Computed values

The reaction O-Si(OEt)3* + H2O + H2O → O-Si(OH)(OEt)2* + EtOH + H2O (co-reactant's ligand exchange; following O-H* + Si(OEt)4 → O-Si(OEt)3* + EtOH; the grafted Si is bonded to one O of the surface) on SiO2(101) surface (α-cristobalite) bearing 4.9 OH/nm² as single silanols (1.63 nm² supercell) was studied in transition-state theory on ωB97M-V//r²SCAN+rVV10 (remark: r2SCAN+rVV10 missed its lab check on barriers; a lower path may exist), where its log10 of the rate constant of crossing the barrier in s⁻¹ (from the adsorbed state, 100 °C) equals -8.6, its log10 of the rate constant of crossing the barrier in s⁻¹ (from the adsorbed state, 200 °C) equals -4.4, its log10 of the rate constant of crossing the barrier in s⁻¹ (from the adsorbed state, 300 °C) equals -1.7 and its log10 of the rate constant of crossing the barrier in s⁻¹ (from the adsorbed state, 400 °C) equals 0.2.